Simulation summary

According to r²SCAN, CaAlSi (P63/mmc) has a ratio of absorption cross-section to particle volume for a small sphere suspended in water at wavelengths of 400 to 700 nm of 14 μm²/μm³ and a ratio of absorption cross-section to particle volume for a small sphere suspended in water at wavelengths of 700 to 1350 nm of 6.0 μm²/μm³.